At the an optimally tuned hybrid (PBE-based) level, rhombohedral GaScZnO$_4$ in R3m, no. 160 shows a tuned share of exact exchange at short range of 26.8 % and a spread of the Wannier function that it's tuned on of 1.07 Å².
According to an optimally tuned hybrid (PBE-based), Zn2PN3 in Cmc21 has a tuned share of exact exchange at short range of 25.0 % and a spread of the Wannier function that it's tuned on of 1.35 Å².